## Ag [Fm-3m], Cr migration by the vacancy mechanism, path: the lowest for long-range travel, on Ag's site, paired with a vacancy of Ag
r2SCAN results
remark: a rival form or path lies close; the same calculation in PBEsol missed its lab check
lowest eigenvalue of the saddle-point elastic dipole tensor relative to the orientation-averaged ground state (positive for lattice expansion): -0.5 eV
ΔP2 (ΔP1 ≤ ΔP2 ≤ ΔP3), principal values of the saddle-point elastic dipole minus the orientation-averaged ground-state dipole, positive = expansive: 0.9 eV
largest eigenvalue of ΔPij = Pij(saddle) − ⟨Pij(ground state)⟩ averaged over orientations (positive for lattice expansion): 5.3 eV

## rhombohedral perovskite AlLaO3, migration of the As interstitial, path: the lowest for long-range travel, charge -1
r2SCAN results
remark: rough, as the host's stress is far from linear; depends on the cell's size; a rival form or path lies close; not checked against measurements
lowest eigenvalue of the saddle-point elastic dipole tensor relative to the orientation-averaged ground state (positive for lattice expansion): 1.5 eV
ΔP2 (ΔP1 ≤ ΔP2 ≤ ΔP3), principal values of the saddle-point elastic dipole minus the orientation-averaged ground-state dipole, positive = expansive: 12.7 eV
largest eigenvalue of ΔPij = Pij(saddle) − ⟨Pij(ground state)⟩ averaged over orientations (positive for lattice expansion): 14.1 eV

## zinc-blende GaAs [F-43m], Cl migration by the interstitial mechanism, path: the lowest for long-range travel, charge -1
r2SCAN results
remark: this method missed its lab check
lowest eigenvalue of the saddle-point elastic dipole tensor relative to the orientation-averaged ground state (positive for lattice expansion): -4.7 eV
ΔP2 (ΔP1 ≤ ΔP2 ≤ ΔP3), principal values of the saddle-point elastic dipole minus the orientation-averaged ground-state dipole, positive = expansive: -1.2 eV
largest eigenvalue of ΔPij = Pij(saddle) − ⟨Pij(ground state)⟩ averaged over orientations (positive for lattice expansion): 10.0 eV

## bixbyite Y2O3, vacancy-mediated Zn diffusion on the Y sublattice, path: the lowest for long-range travel, charge -4
r2SCAN results
remark: the pair may not be bound; a rival form or path lies close; not checked against measurements
lowest eigenvalue of the saddle-point elastic dipole tensor relative to the orientation-averaged ground state (positive for lattice expansion): -13.9 eV
ΔP2 (ΔP1 ≤ ΔP2 ≤ ΔP3), principal values of the saddle-point elastic dipole minus the orientation-averaged ground-state dipole, positive = expansive: -9.6 eV
largest eigenvalue of ΔPij = Pij(saddle) − ⟨Pij(ground state)⟩ averaged over orientations (positive for lattice expansion): 2.6 eV

## zinc-blende ZnS [F-43m], Si migration by the interstitial mechanism, path: the lowest for long-range travel, charge 0
PBEsol results
remark: a rival form or path lies close; a doubtful electronic state; not checked against measurements
lowest eigenvalue of the saddle-point elastic dipole tensor relative to the orientation-averaged ground state (positive for lattice expansion): -6.0 eV
ΔP2 (ΔP1 ≤ ΔP2 ≤ ΔP3), principal values of the saddle-point elastic dipole minus the orientation-averaged ground-state dipole, positive = expansive: 0.1 eV
largest eigenvalue of ΔPij = Pij(saddle) − ⟨Pij(ground state)⟩ averaged over orientations (positive for lattice expansion): 3.4 eV

## tetragonal ZrSiO4 [I41/amd, No. 141], migration of the F interstitial, path: the lowest for long-range travel along one line, charge +1
r2SCAN results
remark: a rival form or path lies close; not checked against measurements
lowest eigenvalue of the saddle-point elastic dipole tensor relative to the orientation-averaged ground state (positive for lattice expansion): -11.9 eV
ΔP2 (ΔP1 ≤ ΔP2 ≤ ΔP3), principal values of the saddle-point elastic dipole minus the orientation-averaged ground-state dipole, positive = expansive: -5.2 eV
largest eigenvalue of ΔPij = Pij(saddle) − ⟨Pij(ground state)⟩ averaged over orientations (positive for lattice expansion): 2.6 eV

## sinoite (Si2N2O), migration of the B interstitial, path: the lowest for long-range travel along one line, charge +3
PBEsol results
remark: a rival form or path lies close; not checked against measurements
lowest eigenvalue of the saddle-point elastic dipole tensor relative to the orientation-averaged ground state (positive for lattice expansion): -11.4 eV
ΔP2 (ΔP1 ≤ ΔP2 ≤ ΔP3), principal values of the saddle-point elastic dipole minus the orientation-averaged ground-state dipole, positive = expansive: -4.9 eV
largest eigenvalue of ΔPij = Pij(saddle) − ⟨Pij(ground state)⟩ averaged over orientations (positive for lattice expansion): 12.6 eV

## tetragonal HfSiO4 [I41/amd, No. 141], migration of the K interstitial, path: the lowest for long-range travel along one line, charge +1
r2SCAN results
remark: not checked against measurements
lowest eigenvalue of the saddle-point elastic dipole tensor relative to the orientation-averaged ground state (positive for lattice expansion): -2.3 eV
ΔP2 (ΔP1 ≤ ΔP2 ≤ ΔP3), principal values of the saddle-point elastic dipole minus the orientation-averaged ground-state dipole, positive = expansive: 1.0 eV
largest eigenvalue of ΔPij = Pij(saddle) − ⟨Pij(ground state)⟩ averaged over orientations (positive for lattice expansion): 4.0 eV

## θ-Al2O3 [C2/m, No. 12], vacancy-mediated C diffusion on the O sublattice, path: the lowest for long-range travel along one line, charge -2
r2SCAN results
remark: a rival form or path lies close; not checked against measurements
lowest eigenvalue of the saddle-point elastic dipole tensor relative to the orientation-averaged ground state (positive for lattice expansion): -15.2 eV
ΔP2 (ΔP1 ≤ ΔP2 ≤ ΔP3), principal values of the saddle-point elastic dipole minus the orientation-averaged ground-state dipole, positive = expansive: -3.2 eV
largest eigenvalue of ΔPij = Pij(saddle) − ⟨Pij(ground state)⟩ averaged over orientations (positive for lattice expansion): 13.6 eV

## rutile GeO2, migration of the Mo interstitial, path: the lowest for long-range travel along one line, charge +2
HSE06 results
remark: a rival form or path lies close; the supercell may bias an open shell's anisotropy; not checked against measurements
lowest eigenvalue of the saddle-point elastic dipole tensor relative to the orientation-averaged ground state (positive for lattice expansion): -25.8 eV
ΔP2 (ΔP1 ≤ ΔP2 ≤ ΔP3), principal values of the saddle-point elastic dipole minus the orientation-averaged ground-state dipole, positive = expansive: -10.6 eV
largest eigenvalue of ΔPij = Pij(saddle) − ⟨Pij(ground state)⟩ averaged over orientations (positive for lattice expansion): 5.8 eV

## rock-salt TaC [Fm-3m, No. 225], vacancy-mediated Au diffusion on the Ta sublattice, path: the lowest for long-range travel
RPBE results
remark: a rival form or path lies close; not checked against measurements
lowest eigenvalue of the saddle-point elastic dipole tensor relative to the orientation-averaged ground state (positive for lattice expansion): 2.8 eV
ΔP2 (ΔP1 ≤ ΔP2 ≤ ΔP3), principal values of the saddle-point elastic dipole minus the orientation-averaged ground-state dipole, positive = expansive: 5.5 eV
largest eigenvalue of ΔPij = Pij(saddle) − ⟨Pij(ground state)⟩ averaged over orientations (positive for lattice expansion): 11.7 eV

## cubic BAs, vacancy-mediated Ge diffusion on the B sublattice, path: the lowest for long-range travel, charge -2
PBEsol results
remark: not checked against measurements
lowest eigenvalue of the saddle-point elastic dipole tensor relative to the orientation-averaged ground state (positive for lattice expansion): -3.3 eV
ΔP2 (ΔP1 ≤ ΔP2 ≤ ΔP3), principal values of the saddle-point elastic dipole minus the orientation-averaged ground-state dipole, positive = expansive: 1.4 eV
largest eigenvalue of ΔPij = Pij(saddle) − ⟨Pij(ground state)⟩ averaged over orientations (positive for lattice expansion): 8.4 eV

## hexagonal close-packed Ti, vacancy-mediated Nb diffusion on the Ti sublattice, path: the lowest for long-range travel within one plane
PBEsol results
remark: a rival form or path lies close; this method missed its lab check
lowest eigenvalue of the saddle-point elastic dipole tensor relative to the orientation-averaged ground state (positive for lattice expansion): -7.5 eV
ΔP2 (ΔP1 ≤ ΔP2 ≤ ΔP3), principal values of the saddle-point elastic dipole minus the orientation-averaged ground-state dipole, positive = expansive: -2.0 eV
largest eigenvalue of ΔPij = Pij(saddle) − ⟨Pij(ground state)⟩ averaged over orientations (positive for lattice expansion): 5.9 eV

## hcp Co [P63/mmc], Pd migration by the vacancy mechanism, path: the lowest for long-range travel, on Co's site, paired with a vacancy of Co
RPBE results
remark: a rival form or path lies close; this method missed its lab check
lowest eigenvalue of the saddle-point elastic dipole tensor relative to the orientation-averaged ground state (positive for lattice expansion): -2.1 eV
ΔP2 (ΔP1 ≤ ΔP2 ≤ ΔP3), principal values of the saddle-point elastic dipole minus the orientation-averaged ground-state dipole, positive = expansive: 2.6 eV
largest eigenvalue of ΔPij = Pij(saddle) − ⟨Pij(ground state)⟩ averaged over orientations (positive for lattice expansion): 5.9 eV

## wurtzite BeO [P63mc, No. 186], vacancy-mediated Cd diffusion on the Be sublattice, path: the lowest for long-range travel within one plane, charge -2
HSE06 results
remark: a rival form or path lies close; not checked against measurements
lowest eigenvalue of the saddle-point elastic dipole tensor relative to the orientation-averaged ground state (positive for lattice expansion): -6.7 eV
ΔP2 (ΔP1 ≤ ΔP2 ≤ ΔP3), principal values of the saddle-point elastic dipole minus the orientation-averaged ground-state dipole, positive = expansive: 3.6 eV
largest eigenvalue of ΔPij = Pij(saddle) − ⟨Pij(ground state)⟩ averaged over orientations (positive for lattice expansion): 7.3 eV

## θ-TaN, vacancy-mediated P diffusion on the N sublattice, path: the lowest for long-range travel within one plane
r2SCAN results
remark: a rival form or path lies close; a doubtful electronic state; not checked against measurements
lowest eigenvalue of the saddle-point elastic dipole tensor relative to the orientation-averaged ground state (positive for lattice expansion): -1.1 eV
ΔP2 (ΔP1 ≤ ΔP2 ≤ ΔP3), principal values of the saddle-point elastic dipole minus the orientation-averaged ground-state dipole, positive = expansive: -0.4 eV
largest eigenvalue of ΔPij = Pij(saddle) − ⟨Pij(ground state)⟩ averaged over orientations (positive for lattice expansion): 11.2 eV